Calculations on triclinic HfSnSe4 (P-1, No. 2) (ordered, space group P-1, 50% unlike pairs) with SG4 yield a calculated band gap E_g of 0.42 eV. With PBEsol, we obtain for orthorhombic ordered Mo2Si0.5Ge0.5 (Pmc2_1, No. 26) a calculated band gap E_g of 0.00 eV.